First-principles data

At the r2SCAN+rVV10 level, a lone Ru adatom on the Bi-alloyed W(110) surface, with Bi in 25% of top-layer sites (remark: the adatom is metastable, as it's lower once it enters or rearranges the surface; probably depends on the cell's size; the added element's arrangement is assumed) shows a distance to the nearest W atom (at its lowest site) of 2.43 Å, a height above the clean surface's outermost atom (at its lowest site) of 0.62 Å, a Bader charge (at its lowest site) of -0.68 e and a magnitude of its Hirshfeld spin moment (at its lowest site) of 0.00 μB.